First-principles data

Calculations on an intermediate of the gas-phase ligand exchange Mo(CH2CHCH2)Cp(CO)2 + Al(CH3)2Cl → MoCpCl(CO)2 + Al(CH2CHCH2)(CH3)2 (singlet, with both the old and the new bonds) with ωB97X-D3(BJ) yield an Al-C bond distance (bond that forms during the reaction) of 2.07 angstrom and a Mayer bond order for the aluminum–carbon bond established in the course of the reaction of 0.79.